Calculated properties

Crystal; System; Theory; Remark; Result
Co(CH3C(O)CHC(CH2)O)(acac)2 adsorbed on Al/Co-terminated CoAl(110); acac: acetylacetonate; r²SCAN+rVV10//rev-vdW-DF2; "the same calculation in rev-vdW-DF2 missed its lab check; close to its periodic image, so may depend on the cell's size; the slab's lower magnetic state isn't used"; formation energy w.r.t. Co(s) + CH4(g) + H2O(g) + H2(g) 14.48 eV
N_O in amorphous In-Zn oxide (In:Zn = 2:1); at an O site originally bonded to In at 2.05 Å, In at 2.11 Å, In at 2.13 Å, Fermi level at the conduction band minimum, against ½N2 and ½O2; r²SCAN; "a learned potential made the glass; not checked against measurements, and a related check on crystals missed; a single hole may be bound too weakly; one site in one model"; energy required to form the defect in charge state 0 4.45 eV
Zr(MeCp) adsorbed on Si-terminated ZrSi2(021) (axes c < a < b); -; rev-vdW-DF2; this method missed its lab check; formation energy referenced to solid Zr and gas-phase CH4 and H2 3.15 eV
Cl_O in amorphous In-Zn oxide (In:Zn = 1:3); at an O site originally bonded to Zn at 1.98 Å, Zn at 2.03 Å, Zn at 2.04 Å, In at 2.06 Å, Fermi level at the conduction band minimum, against ½Cl2 and ½O2; HISS; "a learned potential made the glass; not checked against measurements; one site in one model"; energy required to form the defect in charge state +1 1.98 eV
F_O defect in a-In-Ga-Zn-O with a cation ratio of In:Ga:Zn = 10:1:1; at an O site originally bonded to Ga at 1.87 Å, In at 2.19 Å, In at 2.31 Å, Fermi level at the conduction band minimum, against ½F2 and ½O2; r²SCAN; "a learned potential made the glass; not checked against measurements; one site in one model"; energy required to form the defect in charge state +1 -1.48 eV
molecule of N2 occupying an interstice in an amorphous oxide of In and Ga in the atomic ratio 3:1; at a site beside a void where it rests at charge 0 as an N2 molecule, with N bonded to no metal, and N bonded to In at 2.51 Å, Fermi level at the conduction band minimum, against N2 gas; DD-PBE0; "a learned potential made the glass; not checked against measurements; without dispersion; one site in one model"; energy required to form the defect in charge state 0 1.39 eV
interstitial oxygen in amorphous InGaZnO4 quenched at 270 K/ps; at a site where it rests at charge 0 as a peroxide ion, with O bonded to In at 2.17 Å, In at 2.23 Å, In at 2.24 Å, and O bonded to Ga at 1.90 Å, In at 2.25 Å, Fermi level at the conduction band minimum, against ½O2; r²SCAN; "a learned potential made the glass; not checked against measurements, and a related check on crystals missed; one site in one model"; "energy required to form the defect in charge state 0 0.90 eV; energy required to form the defect in charge state -2 -0.93 eV"
CCHCHCHCCHCHC adsorbed on O-precovered Rh(111) with 6.0 O atoms per nm²; 1.01 nm² cell; r²SCAN+rVV10//rev-vdW-DF2; "the same calculation in rev-vdW-DF2 missed its lab check on clean surfaces; the layer rearranges into a higher form than its reference, and a lower one may exist; the slab's lower magnetic state isn't used"; "formation energy referenced to gas-phase CH4 and H2 9.99 eV; E_ads − E_ads(clean surface), positive if weaker 1.85 eV"
Mo(N(CH3)2)4(NH3) adsorbed on Mo/N-terminated β-Mo2N(001); -; rev-vdW-DF2; "this method missed its lab check; some starts fell apart, so it may be short-lived"; formation energy w.r.t. Mo(s) + CH4(g) + NH3(g) + H2(g) 4.85 eV
Mo(CH2CCH2)* on Mo(111); -; optB88-vdW//rev-vdW-DF2; the same calculation in rev-vdW-DF2 missed its lab check; formation energy referenced to solid Mo and gas-phase CH4 and H2 2.11 eV
F_O in amorphous In-Ga oxide (In:Ga = 1:1); at an O site originally bonded to Ga at 1.85 Å, Ga at 1.88 Å, Ga at 2.04 Å, Fermi level at the conduction band minimum, against ½F2 and ½O2; HSE06 (relaxed in HSE06); "a learned potential made the glass; not checked against measurements; one site in one model"; energy required to form the defect in charge state -1 1.97 eV
Ir(CH3C(CH2)CH3)(CO)3/IrAl(110) (Al/Ir-terminated); -; rev-vdW-DF2; this method missed its lab check; formation energy w.r.t. Ir(s) + CH4(g) + H2O(g) + H2(g) 6.36 eV
F_O defect in a-In-Ga-Zn-O with a cation ratio of In:Ga:Zn = 1:3:6; at an O site originally bonded to Ga at 1.93 Å, Zn at 1.96 Å, Zn at 1.99 Å, Zn at 2.05 Å, Fermi level at the conduction band minimum, against ½F2 and ½O2; HSE06 (relaxed in HSE06); "a learned potential made the glass; not checked against measurements; one site in one model"; "energy required to form the defect in charge state +1 -0.46 eV; energy required to form the defect in charge state -1 1.15 eV"
atomic P on Ru(0001); -; RPBE//rev-vdW-DF2; the same calculation in rev-vdW-DF2 missed its lab check; formation energy referenced to gas-phase PH3 and H2 -1.78 eV
CH2NC on (010)-oriented NiSi with a mixed Ni/Si terminating layer (crystal axes chosen so that b < a < c); -; RPBE//rev-vdW-DF2; the same calculation in rev-vdW-DF2 missed its lab check; formation energy referenced to gas-phase CH4, NH3 and H2 3.69 eV
Mo((CH3)3CN)2 adsorbed on Si-terminated hexagonal MoSi2(10-11); -; r²SCAN+rVV10//rev-vdW-DF2; the same calculation in rev-vdW-DF2 missed its lab check; formation energy w.r.t. Mo(s) + CH4(g) + NH3(g) + H2(g) 4.84 eV
SiH3SiH2SiH2* on Si-terminated NiSi2(111); -; optB88-vdW//rev-vdW-DF2; "the same calculation in rev-vdW-DF2 missed its lab check; some starts fell apart, so it may be short-lived"; formation energy referenced to gas-phase SiH4 and H2 -0.84 eV
atomic H adsorbed on Al/Ni-terminated NiAl(110) precovered with 8.5 Cl per nm²; 0.94 nm² cell; r²SCAN+rVV10//rev-vdW-DF2; the same calculation in rev-vdW-DF2 missed its lab check on clean surfaces; "ΔE_f (vs. H2(g)) 0.20 eV; E_ads − E_ads(clean surface), positive if weaker 0.65 eV"
PO* on Al-terminated RuAl(100); -; RPBE//rev-vdW-DF2; the same calculation in rev-vdW-DF2 missed its lab check; formation energy referenced to gas-phase H2O, PH3 and H2 -0.99 eV
cyclo[CH2CHCHCHCHCH] adsorbed on Si-terminated C49-TiSi2(021) (axes a < c < b); -; r²SCAN+rVV10//rev-vdW-DF2; "the same calculation in rev-vdW-DF2 missed its lab check; the surface itself rearranges"; formation energy referenced to gas-phase CH4 and H2 6.24 eV
Si vacancy near the interface of HfO2/SiO2 on Si0.75Ge0.25(001) strained to Si; 1.7 Å into the Si0.75Ge0.25 from interface 1, the upper (001) face of Si0.75Ge0.25 against SiO2, at a site bonded to 1 Ge + 3 Si, Fermi level at the VBM of Si0.75Ge0.25, against Si; HSE; "one site in one model; not checked against measurements"; formation energy of the +1 charge state 3.59 eV
CH3CHCH3 adsorbed on N/Ti-terminated TiN(100); -; rev-vdW-DF2; this method missed its lab check; formation energy referenced to gas-phase CH4 and H2 1.81 eV
absorbed moisture (a single H2O, molecular or as two -OH groups) in amorphous indium-gallium-zinc oxide with a metal atom ratio of 2:1:2; at a site beside a void where it rests at charge 0 as two hydroxyls, with O bonded to Zn at 1.90 Å, In at 2.18 Å, and O bonded to Zn at 2.06 Å, Zn at 2.16 Å, Zn at 2.22 Å, Fermi level at the conduction band minimum, against water vapour; HISS; "a learned potential made the glass; not checked against measurements, and a related check on crystals missed; without dispersion; one site in one model; includes a lasting rearrangement of the glass"; energy required to form the defect in charge state 0 -0.59 eV
PFO* on Ir(111); -; optB88-vdW//rev-vdW-DF2; the same calculation in rev-vdW-DF2 missed its lab check; formation energy relative to H2O(g), PH3(g), HF(g) and H2(g) -2.59 eV
SiHF2 adsorbed on δ-Ni2Si(100) (b < a < c setting) with Ni termination; -; RPBE//rev-vdW-DF2; the same calculation in rev-vdW-DF2 missed its lab check; formation energy referenced to gas-phase HF, SiH4 and H2 -3.19 eV
(N2)_i in amorphous In–Ga–Zn–O (In:Ga:Zn = 2:1:3); mean over sites beside voids, Fermi level at the conduction band minimum, against N2 gas; HSE; "a learned potential made the glass; not checked against measurements; without dispersion"; energy required to form the defect in charge state 0 1.81 eV
hydrogen interstitial close to the amorphous HfO2/amorphous InGa3Zn2O8 interface; 4.9 Å into the amorphous InGa3Zn2O8 from interface 1, bonded to 1 O at charge +1, bonded to 1 Ga + 1 Zn at charge -1, Fermi level at the VBM of amorphous InGa3Zn2O8, against H2 molecules; HISS; "one site in one model; not checked against measurements"; formation energy of the -1 charge state 4.54 eV
Si vacancy close to the SiO2/strained Si0.75Ge0.25(001) interface (in-plane lattice constant of Si); 3.3 Å into the Si0.75Ge0.25 from interface 2, at a site bonded to 1 Ge + 3 Si, Fermi level at the VBM of Si0.75Ge0.25, against Si; r²SCAN; "one site in one model; a nearby site is lower; a lower state of another sort isn't counted; not converged with the cell's size; not checked against measurements"; formation energy of the +1 charge state 3.37 eV
oxygen vacancy near the a-Al2O3/a-InGaZn4O7 interface; 1.0 Å into the amorphous InGaZn4O7 from interface 1, at a site bonded to 1 Al + 2 Ga + 1 Zn, Fermi level at the VBM of amorphous InGaZn4O7, against O2 molecules; r²SCAN; "one site in one model; not converged with the cell's size; a lower structure may be missing; not checked against measurements"; formation energy of the +2 charge state 1.25 eV
CH3N(CH)NH2* on Ni(111); -; optB88-vdW//rev-vdW-DF2; the same calculation in rev-vdW-DF2 missed its lab check; formation energy referenced to gas-phase CH4, NH3 and H2 2.82 eV
OH adsorbed on Pt(111); -; r²SCAN+rVV10//rev-vdW-DF2; the same calculation in rev-vdW-DF2 missed its lab check; formation energy referenced to gas-phase H2O and H2 0.51 eV
CHCHCCHCH* on Cu(111); -; optB88-vdW//rev-vdW-DF2; the same calculation in rev-vdW-DF2 missed its lab check; formation energy referenced to gas-phase CH4 and H2 7.22 eV